rev-vdW-DF2//r2SCAN+rVV10 gives the F adatom on GaN(0001) with 3/4 of the top-layer Ga atoms capped by OH and 1/4 by H$_2$O (0.95 adsorbates per nm²) (remark: not checked against measurements; the slab has an unscreened polarization field; the surface is metastable, as it has a lower form; a bond of the surface opens) an adsorption energy E$_{ads}$ (negative = exothermic) of -1.98 eV and an adsorption energy using one-half the total energy of free F$_2$ as the zero of -0.80 eV.
transition-state theory on r2SCAN+rVV10 gives the reaction Hf(NMe2)4 → C8H23HfN4* + H* (by C-H scission; Hf(NMe2)4 = tetrakis(dimethylamido)hafnium) at a full inhibitor layer of aniline (bound by aniline → C6H6N* + ½ H2; 1.9 per nm²) on clean (0001) surface of ruthenium (1.57 nm² supercell, gas pressure 10 Pa) (remark: not checked against measurements; with estimated vibrations) a k$_B$ T² d ln k/dT for the reaction from the adsorbed state at 250 °C of 0.37 eV, a log10 of the prefactor of the reaction from the adsorbed state in s⁻¹ at 250 °C of 13.1, a decadic logarithm of the rate coefficient in s⁻¹ for reaction out of the adsorbed state at 250 °C of 9.6, a log10(k$_{rev}$/s⁻¹) at 250 °C of 9.2 and a log10 γ (γ = reaction probability per collision) at 250 °C of -2.1.
HSE06 hybrid DFT gives Cr incorporated on the Hf sublattice in orthorhombic ordered Hf$_{0.5}$Zr$_{0.5}$O$_2$ (Cmmm, #65) (remark: less sure for a partly filled d or f shell; the host's gap may be too narrow; this method missed its lab check) a (2+/+) charge transition level above the VBM of 0.45 eV, a (2+/+) charge transition level below the CBM of 4.86 eV, a (+/0) charge transition level above the VBM of 0.72 eV, a (+/0) charge transition level below the CBM of 4.60 eV, a (0/-) charge transition level above the VBM of 1.23 eV and a (0/-) charge transition level below the CBM of 4.09 eV.
HSE06-D3(BJ)//r2SCAN+rVV10 predicts that the reaction C5H7O2* + H* → Hacac at a full inhibitor layer of acetylacetone (enol) (bound by Hacac + OH* → C5H7O2* + H2O; 3.0 per nm²) on hydroxylated m-ZrO$_2$($\bar{1}$11) with 4.5 bridging OH/nm² (lateral cell area: 1.33 nm²) (remark: r2SCAN+rVV10 missed its lab check on layers' densities and losses) has a reaction energy to the separated products of 2.32 eV.
CCSD(T)//ωB97X-D3(BJ) predicts that the gas-phase dissociative electron attachment e⁻ + HfCp(OH) → Hf(OH)⁻ + Cp (remark: not checked against measurements) has a reaction threshold energy from thermochemistry at 0 K of 4.32 eV.
DFT (PBEsol) predicts that wurtzite AlN doped with 25% La on the cation sites (zero stress, single Al$_{36}$La$_{12}$N$_{48}$ SQS, homogeneous polarization switching via the nonpolar h-BN-like phase) (remark: the same calculation in r2SCAN+rVV10 missed its lab check; real films switch at far lower fields) has an intrinsic switching field from the maximum slope of the energy path, forward of 34.9 MV/cm and an E$_c$,int from the path's maximum slope, backward direction of 34.8 MV/cm.
transition-state theory on r2SCAN+rVV10 gives one CH4 molecule in low-density amorphous form of SiO$_2$ (bottleneck geometry for a single cell: centre to nearest atom of the empty glass 2.62 Å, ring composition 8 Si and 8 O, shortest guest–glass separation H···O 2.31 Å) (remark: not checked against measurements; the glass is a bond-switching model; uncertain by an order of magnitude or more; a real film may be far more permeable) a log10 of that cell's dilute-gas permeability in mol/(m s Pa) at 25 °C of -17.1, a log10 of that cell's dilute-gas permeability in mol/(m s Pa) at 200 °C of -16.0, a log10 of that cell's dilute-gas permeability in mol/(m s Pa) at 400 °C of -15.4 and a log10 of that cell's dilute-gas permeability in mol/(m s Pa) at 900 °C of -14.6.
HISS gives substitutional Fe in cubic diamond (carbon) (total magnetic moment 1 μB for q = +1 and 0 μB for q = 0) a ΔQ (+1/0) of 0.19 amu^½ Å and a largest shift in atomic position between the relaxed +1 and 0 charge states of 0.02 Å.
r2SCAN ΔSCF on r2SCAN+rVV10 geometries gives a surface O atom (bonded to 5 Al; 2.2 Å below the adsorbate-free surface's top heavy atom; one of 3 alike) beside intact adsorbed hexafluorobutadiene on bare (0001) surface of α-Al$_2$O$_3$ (adsorbate coverage of 0.73 per nm²) (remark: its lab check passed, but had no case like this) a binding energy E$_b$ of the oxygen 1s level with respect to the vacuum level of the surface without adsorbates (calibrated to one measured line) of 535.82 eV, an O 1s core-level shift with respect to the substrate line of 0.48 eV, an O 1s BE shift from the substrate line (initial-state part only) of 0.53 eV and a core-hole screening contribution to the O 1s BE shift relative to the substrate signal of -0.05 eV.
ωB97M-V//ωB97X-D3(BJ) predicts that an intermediate of the gas-phase oxidative addition PtCl2(CO) + SiH4 → PtH(SiH3)Cl2(CO) (singlet, with both the old and the new bonds) (remark: not checked against measurements) has a ΔH(298 K) relative to separated reactants of -99.2 kJ mol⁻¹.
RPBE//rev-vdW-DF2 predicts that the net reaction Mo(C$_6$H$_6$)$_2$(gas) + 6 N$_2$H$_4$(gas) → Mo(solid) + 12 HCN(gas) + 12 H$_2$(gas) (remark: this method missed its lab check, putting depositions too far uphill) has an E$_{elec}$(products) − E$_{elec}$(reactants) of 10.48 eV, a thermodynamic driving force as ΔG of reaction at 200 °C, each gas at 1 bar of -4.66 eV, a thermodynamic driving force as ΔG of reaction at 300 °C, each gas at 1 bar of -7.11 eV and a thermodynamic driving force as ΔG of reaction at 400 °C, each gas at 1 bar of -9.59 eV.
r2SCAN+rVV10 gives Zr single atom + 21.8° 5/7 tilt GB (B-B bonds) in free-standing h-BN monolayer (as-landed position, atom supplied from below) (remark: this method missed its lab check) a height relative to the layer mid-plane (negative below) of -1.80 Å.
ωB97M-V with measured sublimation enthalpies predicts that the reaction Rh(C2H4)2(acac)(g) → Rh(s) + 7/2 C2H4(g) + 2 CO(g) + 1/2 H2(g) (acac: acetylacetonate) (remark: this method missed its lab check) has an enthalpy change of the reaction at 298 K of 2.00 eV.
ωB97X-D3(BJ) predicts that gaseous HfCl3(NEt2)⁻ (doublet, anion of: trichloro(diethylamido)hafnium) has a shortest centre–ligand Hf–Cl bond distance of 2.437 Å, a longest Hf–Cl distance from the central atom to a ligand of 2.452 Å, a distance between Hf and N of 2.039 Å, a θ$_{min}$(Cl–Hf–Cl) of 97 °, a maximum Cl–Hf–Cl valence angle of 144 ° and a minimum bond angle θ(Cl–Hf–N) of 97 °.
r2SCAN+rVV10 predicts that zinc-blende-type Al$_{0.75}$Sc$_{0.25}$N alloyed with Ti, with cation-site fractions of 12.5% Ti and 4.17% compensating vacancies (relaxed lattice parameters and positions (zero stress), one Al$_{28}$Sc$_{12}$Ti$_6$N$_{48}$ SQS, no configurational averaging) has a mean q$_B$(Al) of 2.48 e, a mean q$_B$(Sc) of 1.87 e, a mean q$_B$(Ti) of 1.99 e and a mean q$_B$(N) of -2.17 e.
HSE06 hybrid DFT predicts that a defect pair of the O vacancy and N incorporated on the O sublattice in cubic scandium sesquioxide (in the energetically most favorable arrangement on its migration route) (remark: a rival form or path lies close; not checked against measurements) has a ΔV$_{rel}$ (q = +1, E$_F$ = E$_V$) of 3.8 Å^3 and a V$_{rel}$ (q = +1, E$_F$ = CBM) of 5.1 Å^3.
transition-state theory on rev-vdW-DF2//r2SCAN+rVV10 gives the reaction Ru(tmm)(CO)3 → Ru(tmm)(CO)2* + CO (Ru(tmm)(CO)3 = tricarbonyl(trimethylenemethane)ruthenium) at a full inhibitor layer of 2,2,6,6-tetramethyl-3,5-heptanedione (enol) (bound by Hthd + NH2* → C11H19O2* + NH3; 1.7 per nm²) on amorphous Si3N4 with 4.3 NH2 and 4.3 NH per nm² (1.16 nm² cell, gas at 10 Pa) (remark: not checked against measurements; from a constrained structure, not a true saddle; its edge-sharing tetrahedra may be unusually reactive; one patch of a glass that a learned potential made; the final products' energy is unknown; the slab has a lower form; with estimated vibrations) a base-10 logarithm of the per-site net rate in s⁻¹ at 150 °C, assuming no competing reactions of -58.7, a base-10 logarithm of the per-site net rate in s⁻¹ at 250 °C, assuming no competing reactions of -47.5 and a base-10 logarithm of the per-site net rate in s⁻¹ at 350 °C, assuming no competing reactions of -39.9.
DFT (PBEsol) gives interstitial oxygen atom at the 71° 1/2⟨111⟩ dislocation (mixed character) in cubic wolfram (Im$\bar{3}$m, #229) (Burgers vector b = 1/2⟨111⟩, ξ = ⟨111⟩, glide on (110), linear defect density of 1 per 8.2 Å) a d$_{NN}$(O) at the dislocation core of 2.05 Å, a Löwdin charge on O at the dislocation core of -0.57 e, a separation between the most favourable binding site and the centre of the dislocation core of 2.0 Å and a ΔV/V (Voronoi) of its most favorable site in the clean core of 9.0 %.
DFT-LDA predicts that perovskite SrHfO3 with 1 Nb for Hf and 1 N for O in 8 formula units (lowest arrangement found, stress-free, space group P1, pseudocubic axes a ≤ b ≤ c, single domain at 0 K and fixed strain) (remark: not checked against measurements; the cell is polar, so this may be a frozen ferroelectric's response) has a dielectric constant along a between fields of ±1 MV/cm of 33.3, a change in a-axis polarization from 0 to 1 MV/cm of 2.86 μC/cm² and a dielectric energy density under a field of 1 MV/cm applied along a of 1.43 J/cm³.
r2SCAN meta-GGA predicts that an O atom (bonded to 1 In and 3 Zn; 2.89 Å from the defect) at interstitial H (charge -1; as a hydroxyl; nearest metals Ga at 2.4 Å, In at 2.5 Å, Zn at 2.6 Å, In at 2.7 Å and Zn at 2.7 Å) in amorphous InGaZnO$_4$ cooled from the melt at 270 K/ps (remark: such values missed their lab check; a learned potential made the glass; it may ionize in a larger cell; metals trap two of the electrons, and in HSE06 such forms are almost never as stable as charge +1; includes a lasting rearrangement of the glass) has a C_Q(¹⁷O) of 2.15 MHz and a quadrupolar asymmetry parameter η$_Q$ of 0.56.
transition-state theory on rev-vdW-DF2//r2SCAN+rVV10 gives the reaction Ru(EtCp)2 → Ru(EtCp)* + EtCp* (Ru(EtCp)2 = bis(ethylcyclopentadienyl)ruthenium) at a full inhibitor layer of butanethiol (bound by BuSH → C4H9S* + ½ H2; 6.1 per nm²) on bare Cu(111) (1.48 nm² cell, gas at 10 Pa) (remark: not checked against measurements; a surface atom is drawn up, over an unknown barrier; from a constrained structure, not a true saddle; its electronic state is in doubt; the final products' energy is unknown; with estimated vibrations) a base-10 logarithm of the per-site net rate in s⁻¹ at 150 °C, assuming no competing reactions of -49.6, a base-10 logarithm of the per-site net rate in s⁻¹ at 250 °C, assuming no competing reactions of -40.2 and a base-10 logarithm of the per-site net rate in s⁻¹ at 350 °C, assuming no competing reactions of -33.8.
scalar-relativistic ωB97M-V gives the He + Sr system (two neutral atoms in free space) (lowest-energy electronic solution found, vs. two non-interacting atoms) (remark: not checked against measurements) an energy relative to the separated atoms at R = 3.5 Å of 0.062 eV and an energy relative to the separated atoms at R = 3.75 Å of 0.034 eV.
r2SCAN meta-GGA gives a Si dangling bond (backed by two Si and one Ge) with added H near the interface of SiO2 on Si0.75Ge0.25(110) strained to Si (0.9 Å into the Si0.75Ge0.25 from interface 2) (remark: one site in one model; this method missed its lab check) a bond length Si-H (q = 0) of 1.483 Å, a harmonic-approximation Si-H stretch wavenumber ν̃ at q = 0 of 2226 cm-1, an anharmonic silicon-hydrogen stretching wavenumber, charge 0 of 2161 cm-1, a harmonic ω(Si-D) at charge state 0 of 1602 cm-1 and an anharmonic Si-D LVM wavenumber, q = 0 of 1568 cm-1.
LAK on r2SCAN geometries gives a Zn atom (bonded to 4 O; to 3 O without the defect; 2.63 Å from the defect) at interstitial H (charge -1; as a hydroxyl; nearest metals Zn at 2.4 Å, Zn at 2.5 Å, Zn at 2.6 Å, Zn at 2.6 Å and Zn at 2.7 Å) in non-crystalline In-Zn oxide of metal composition In:Zn = 1:3 (remark: such values missed their lab check; a learned potential made the glass; it may ionize in a larger cell; metals trap two of the electrons, and in HSE06 such forms are almost never as stable as charge +1) a nuclear quadrupole coupling constant C_Q of ⁶⁷Zn of 26.7 MHz.
rev-vdW-DF2 predicts that an adatom of Se on free-standing monolayer 2H-WSe2 (remark: such values missed their lab check) has a (0/-) charge transition level above the VBM of 1.77 eV, a (0/-) charge transition level below the CBM of -0.17 eV and a (0/-1) transition level referenced to vacuum of -3.54 eV.
r2SCAN-D4//ωB97X-D3(BJ) predicts that gaseous SnEt2Cl (name: chlorodiethyltin) (remark: not checked against measurements) has an ionisation energy (vertical) of 7.59 eV, an AIE of 6.80 eV, an electron affinity at the fixed neutral geometry of 1.50 eV, an AEA of 2.19 eV and a vertical detachment energy of the anion of 2.52 eV.
r2SCAN + Boltzmann transport with a constant relaxation time gives hexagonal HfRhSn (P$\bar{6}$2c, #190) (r²SCAN geometry) (remark: this method missed its lab check on Hall coefficients for a constant mean free path; so anisotropic that a polycrystal's value can lie far from the mean) an ordinary R$_H$ at 295 K (H ∥ a, low-field limit, negative if electron-like) of -6.81 ×10⁻¹⁰ m³/C, an ordinary weak-field Hall coefficient at 295 K with the field along the c axis (negative for electron-like carriers) of -12.6 ×10⁻¹⁰ m³/C and a directionally averaged low-field Hall coefficient R$_0$ at T = 295 K of -8.76 ×10⁻¹⁰ m³/C.
ωB97M-V/C-PCM//B3LYP-D4 gives the aqueous cleavage of the Si-O bond of SiF2-O in the ring SiF2O(SiH2O)2 (a cluster model of strained SiO2) by F⁻ (with 3 extra explicit water molecules and 1 M etchant, via an associative route) (remark: this method missed its lab check) a reactant-complex free energy at 25 °C, referenced to the free reactants of 16.7 kJ mol⁻¹, a free energy of intermediate 1 (adduct) at 25 °C with respect to the separated reactants of -6.1 kJ mol⁻¹, a ΔG(separated reactants → transition state 2) for forming the Si–O bond at 25 °C of 3.0 kJ mol⁻¹, a Gibbs free energy of the second intermediate (adduct) relative to the separated reactants at 25 °C of -11.8 kJ mol⁻¹, a G(TS3) − G(separated reactants) at 25 °C for Si–O bond breaking with 3 H transfers of 30.3 kJ mol⁻¹ and a Gibbs free energy change from the separated reactants to the product complex at 25 °C of -33.2 kJ mol⁻¹.
r2SCAN + harmonic transition-state theory gives Si dangling bond back-bonded to two Si and one O near the interface of the HfO$_2$/SiO$_2$/Si(001) stack (0.6 Å into the Si from interface 1, the upper (001) face of Si against SiO2, total charge +1, reaction: Si-H + H in a bond of the channel → bare Si + H2) (remark: one path at one site in one model; the reactants have a lower arrangement; only H's modes are counted; no tunnelling; the same calculation in HSE06 missed its lab check) a k$_f$,H/k$_f$,D at 125 °C of 2.5 and a k$_f$,H/k$_f$,D at 400 °C of 1.8.
transition-state theory on ωB97M-V//r2SCAN+rVV10 predicts that the ligand transfer F* + AlCl(CH3)2 → CH3* + AlFCl(CH3), which hands CH3 to a top Hf atom (originally bonded to 5 F and 3 O) on fluorinated monoclinic HfO$_2$($\bar{1}$11) surface at a F coverage of 18.3 nm⁻² (lateral cell area of 1.31 nm²) (remark: r2SCAN+rVV10 missed its lab check on barriers; a higher saddle may lie on the way; other bonds change too; the barrier may be largely the molecule's release from another site; the products lie above the transition state; the starting site has a lower form; the surface is metastable, as it has a lower form) has a log10 of the rate in s⁻¹ at which a free site reacts over the barrier with the gas at 1 Torr, 350 °C of 2.0, a log10 of the first-order rate constant in s⁻¹ for reaction of the adsorbed reactant at 150 °C of -0.4, a log10 of the first-order rate constant in s⁻¹ for reaction of the adsorbed reactant at 250 °C of 2.0 and a log10 of the first-order rate constant in s⁻¹ for reaction of the adsorbed reactant at 350 °C of 3.6.
harmonic transition-state theory on RPBE//rev-vdW-DF2 gives the reaction Ti(N(CH3)2)2(NH)* → Ti(N(CH3)2)(NH)* + N(CH3)2* on N/Ti-terminated TiN(100) a log10 k$_f$(200 °C) in s⁻¹ of -6.6, a log10 k$_f$(300 °C) in s⁻¹ of -3.2, a log10 k$_f$(400 °C) in s⁻¹ of -0.8 and a common logarithm of the rate constant of the back reaction in s⁻¹ per site, at 300 °C and unit coverages of 5.0.
scalar-relativistic LDA gives an isolated pair of neutral Zn and Mo atoms (lowest electronic state found, relative to the separate atoms) (remark: not checked against measurements) an energy relative to the separated atoms at R = 2.2 Å of -0.071 eV, an energy relative to the separated atoms at R = 2.4 Å of -0.596 eV and an energy relative to the separated atoms at R = 2.6 Å of -0.732 eV.